half-Heusler ZrIrSb
functional: r²SCAN
density: 10.61 g cm⁻³
energy relative to competing phases: -350 meV atom⁻¹
cohesive energy of the solid: 6.21 eV atom⁻¹

hexagonal SrZnGa intermetallic (space group P-6m2)
functional: r²SCAN
density: 4.97 g cm⁻³
energy relative to competing phases: 13 meV atom⁻¹
DOS at E_F: 0.56 per eV per atom

tetragonal LiBiOF2 (space group P4/nmm)
functional: r²SCAN
density: 7.40 g cm⁻³
energy relative to competing phases: 36 meV atom⁻¹
cohesive energy of the solid: 4.09 eV atom⁻¹

orthorhombic ScMnB4 (scandium manganese boride) (space group Cmmm)
functional: r²SCAN
density: 4.51 g cm⁻³
cohesive energy of the solid: 6.04 eV atom⁻¹
DOS at E_F: 0.25 per eV per atom

Li2RhPdH (space group P4/nmm)
functional: r²SCAN
density: 6.96 g cm⁻³
cohesive energy of the solid: 3.25 eV atom⁻¹
DOS at E_F: 0.31 per eV per atom

NaAu (space group P63/mmc)
functional: r²SCAN
density: 8.60 g cm⁻³
energy relative to competing phases: -3 meV atom⁻¹
cohesive energy of the solid: 2.60 eV atom⁻¹
DOS at E_F: 0.27 per eV per atom

cubic Rb2GaAlF6 (rubidium gallium aluminum fluoride) (space group Fm-3m)
functional: r²SCAN
density: 3.95 g cm⁻³
energy relative to competing phases: 102 meV atom⁻¹
cohesive energy of the solid: 4.43 eV atom⁻¹

RbIBr2 (space group P21/m)
functional: r2SCAN+rVV10
density: 4.09 g cm⁻³
energy relative to competing phases: 35 meV atom⁻¹
cohesive energy of the solid: 2.37 eV atom⁻¹
experiment: RbIBr2 (orthorhombic, Pnma): density = 3.84 g/cm³

cubic GdMgOsH6 (gadolinium magnesium osmium hydride) (space group F-43m)
functional: r²SCAN
density: 7.37 g cm⁻³
energy relative to competing phases: 85 meV atom⁻¹
cohesive energy of the solid: 3.51 eV atom⁻¹
DOS at E_F: 0.45 per eV per atom

hexagonal lanthanum(III) hydroxide
functional: PBEsol
density: 4.56 g cm⁻³
experiment: density = 4.445 g/cm³ (hexagonal)

NaCl-type yttrium bismuthide
functional: r2SCAN+rVV10
density: 7.94 g cm⁻³
energy relative to competing phases: -281 meV atom⁻¹
cohesive energy of the solid: 4.59 eV atom⁻¹
DOS at E_F: 0.11 per eV per atom

cubic HfRe2Si (hafnium rhenium silicide) (space group Fm-3m)
functional: r²SCAN
density: 15.85 g cm⁻³
energy relative to competing phases: 509 meV atom⁻¹
cohesive energy of the solid: 6.65 eV atom⁻¹
DOS at E_F: 0.87 per eV per atom

monoclinic K2(HTeO3)2·H2O (space group P21)
functional: r²SCAN
density: 3.25 g cm⁻³
energy relative to competing phases: 41 meV atom⁻¹
cohesive energy of the solid: 3.63 eV atom⁻¹

cubic RbKSn4 intermetallic (space group F-43m)
functional: r²SCAN
density: 5.21 g cm⁻³
energy relative to competing phases: 92 meV atom⁻¹
cohesive energy of the solid: 2.62 eV atom⁻¹
DOS at E_F: 0.45 per eV per atom

monoclinic Li3Cu4Se4 (lithium copper selenide) (space group C2/m)
functional: r2SCAN+rVV10
density: 5.38 g cm⁻³
cohesive energy of the solid: 3.59 eV atom⁻¹
DOS at E_F: 0.324 per eV per atom

Sr3ZnTa2O9 (space group P-3m1)
functional: r²SCAN
density: 7.13 g cm⁻³
energy relative to competing phases: -11 meV atom⁻¹
cohesive energy of the solid: 6.32 eV atom⁻¹

hexagonal Ca2GaSiC6 (space group P-6m2)
functional: r²SCAN
density: 3.02 g cm⁻³
cohesive energy of the solid: 5.97 eV atom⁻¹
DOS at E_F: 0.19 per eV per atom

CsTaB2O6 (space group Pmn21)
functional: r²SCAN
density: 4.90 g cm⁻³
cohesive energy of the solid: 6.60 eV atom⁻¹

CaMgTi2O6 (space group R-3)
functional: r²SCAN
density: 3.82 g cm⁻³
energy relative to competing phases: 36 meV atom⁻¹
cohesive energy of the solid: 6.33 eV atom⁻¹

LiPt2Bi3 (space group P-4m2)
functional: PBE
density: 11.40 g cm⁻³
energy relative to competing phases: 34 meV atom⁻¹
cohesive energy of the solid: 3.69 eV atom⁻¹
DOS at E_F: 0.45 per eV per atom

CsCr2NS2 (space group Pmm2)
functional: r2SCAN+rVV10
density: 4.60 g cm⁻³
energy relative to competing phases: 89 meV atom⁻¹
cohesive energy of the solid: 4.24 eV atom⁻¹

InTeI (space group Cmc21)
functional: rev-vdW-DF2
density: 5.35 g cm⁻³
experiment: InTeI (monoclinic, P21/c): density = 5.07 g/cm³ (experimental density, not X-ray)

rhombohedral RbK2CoF6 (rubidium potassium cobalt fluoride) (space group R-3m)
functional: r2SCAN+U
density: 2.98 g cm⁻³
energy relative to competing phases: 40 meV atom⁻¹

monoclinic Na5Ir2(HF2)F10 (space group C2), no spin
functional: r²SCAN
density: 4.84 g cm⁻³
cohesive energy of the solid: 3.89 eV atom⁻¹